{"compound": "Ge2CrWTe6", "system": "sheet", "method": "PET-OMat-S (machine-learned potential)", "remark": "doubtful: the cell and its end members may not have kept one structure", "alloy formation energy referenced to the corresponding GeCrTe3 and GeWTe3 sheets [meV atom⁻¹]": 0.976}